## monoclinic HfO2 [P2_1/c], Sn–Sn complex (Sn_Hf–Sn_Hf), charge +1, spin 1/2, about C1 symmetry, nucleus: Sn with 7 O at 2.03 to 2.36 Å, part of the defect, 2.17 Å from the atom with the most spin
hybrid DFT (HSE06) results
remark: the isotropic part lacks core polarization
isotropic ¹¹⁹Sn hyperfine coupling a: 123 MHz
axial ¹¹⁹Sn hyperfine coupling b (A∥ = a + 2b): 5.13 MHz